Simulation summary

## trigonal Hf4Ti2CN5 (space group No. 156), neutral carbon vacancy defect, calculated in a cell of 48 atoms
r²SCAN+SOC results
density of states within about 0.4 eV of the Fermi energy: 0.327 states/eV per atom